First-principles data

r2SCAN+rVV10 gives a C atom (in CH3; bonded to 3 H, and to 2 Cu of the surface) of the adsorbed product of the step AlMe3 → AlMe2* + Me* on adsorbate-free Cu(110) (at a coverage of 0.93/nm²) (remark: the product may have lower forms) a shortest bond length C-H of 1.09 Å, a longest bond length C-H of 1.12 Å, a shortest bond length C-Cu (to the surface) of 2.05 Å, a longest bond length C-Cu (to the surface) of 2.14 Å and a height above the adsorbate-free surface's top heavy atom of 1.8 Å. r2SCAN+rVV10 predicts that a C atom (in C4H10Ga; bonded to 2 H, C and Ga; one of 2 alike) of reacted GaEt3 (split into C4H10Ga (on O) and C2H5CuO (with CuO from the slab, with no bond to the surface)) on bare Cu2O(111) (coverage 0.81 per nm²) (remark: another termination may be more stable; the surface is metastable, as it has a lower form; includes a rearrangement of the slab; other products may be lower) has a shortest bond length C-H of 1.09 Å, a longest bond length C-H of 1.10 Å, a bond length C-C of 1.53 Å, a bond length C-Ga of 1.98 Å and a height above the adsorbate-free surface's top heavy atom of 2.1 Å. r2SCAN+rVV10 gives a C atom (in C8H23N2Si; bonded to 2 H, N and C; one of 4 alike) of reacted SiH2(NEt2)2 (turned into C8H23N2Si (with H from the slab, on Ga and O)) on a-InGaZnO$_4$ with OH coverage of 6.9 nm⁻² (at a coverage of 0.43/nm²) (remark: one small patch, and a learned potential made the glass; the surface is metastable, as it has a lower form; other products may be lower) a shortest bond length C-H of 1.09 Å, a longest bond length C-H of 1.10 Å, a bond length C-N of 1.48 Å, a bond length C-C of 1.52 Å and a height above the adsorbate-free surface's top heavy atom of 1.1 Å. r2SCAN+rVV10 gives a C atom (bonded to 3 H and N; one of 2 alike) of intact adsorbed HNMe2 on HfO$_2$($\bar{1}$11) (monoclinic, fluorinated, F coverage 18.3 nm⁻²) (at a coverage of 0.76/nm²) (remark: the surface is metastable, as it has a lower form; a bond of the surface opens) a shortest bond length C-H of 1.08 Å, a longest bond length C-H of 1.09 Å, a bond length C-N of 1.49 Å and a height above the adsorbate-free surface's top heavy atom of 1.0 Å. r2SCAN+rVV10 predicts that a C atom (bonded to 3 H and Ga; one of 3 alike) of intact adsorbed GaMe3 on α-quartz-type SiO$_2$(10$\bar{1}$0) with a vicinal silanol density of 7.6 per nm² (at a coverage of 0.76/nm²) has a shortest bond length C-H of 1.09 Å, a longest bond length C-H of 1.10 Å, a bond length C-Ga of 1.98 Å and a height above the adsorbate-free surface's top heavy atom of 1.9 Å. r2SCAN+rVV10 gives a C atom (in C2H5; bonded to 3 H and C, and to Ta of the surface) of reacted EtSH (split into C2H5 (on Ta), S (on Ta) and H (on Ta)) on bare θ-TaN(0001), ending in Ta (at a coverage of 1.12/nm²) (remark: the surface is metastable, as it has a lower form; other products may be lower) a shortest bond length C-H of 1.09 Å, a longest bond length C-H of 1.14 Å, a bond length C-C of 1.53 Å, a bond length C-Ta (to the surface) of 2.67 Å and a height above the adsorbate-free surface's top heavy atom of 2.6 Å. r2SCAN+rVV10 predicts that a C atom (in a molecule with no bond to the surface; bonded to 2 H and 2 C) of intact adsorbed EtCOOH on β-Si$_3$N$_4$(0001) (6.0 NH$_2$/nm², 6.0 NH/nm²) (at a coverage of 0.67/nm²) has a shortest bond length C-H of 1.09 Å, a longest bond length C-H of 1.10 Å, a shortest bond length C-C of 1.51 Å, a longest bond length C-C of 1.52 Å and a height above the adsorbate-free surface's top heavy atom of 3.3 Å. r2SCAN+rVV10 predicts that a C atom (in C6H18N3Si; bonded to 3 H and N; 3.9 Å above the adsorbate-free surface's top heavy atom) of reacted SiH(NMe2)3 (split into C6H18N3Si (on Ta) and H (on Ta)) on bare Ta(110) (coverage 0.81 per nm²) (remark: other products may be lower) has a shortest bond length C-H of 1.09 Å, a longest bond length C-H of 1.10 Å and a bond length C-N of 1.45 Å.